First-principles data

subsurface H_i in Mo(100) (8 H adatoms per cell (10.1 nm⁻²), the most weakly bound one moved to its preferred site between 2.15 and 4.3 Å deep while the rest remain adsorbed) was studied in rev-vdW-DF2 (remark: this method missed its lab check on pure metals), where its relative energy (on-surface hydrogen taken as zero) equals 1.08 eV.
Within BEEF-vdW on rescaled rev-vdW-DF2 geometries, subsurface interstitial H under the Pd(111) surface (the most weakly bound atom of an adsorbed layer of 15.1 H atoms/nm² (9 per cell), with the others left on the surface, most stable site up to 2.15 Å deep) (remark: the same calculation in rev-vdW-DF2 missed its lab check on pure metals) is found to have a relative energy (on-surface hydrogen taken as zero) of 0.28 eV.